Computed values

## sinoite (Si2N2O), pressure: 16 GPa
GGA-PBEsol results
calculated E_g: 5.6 eV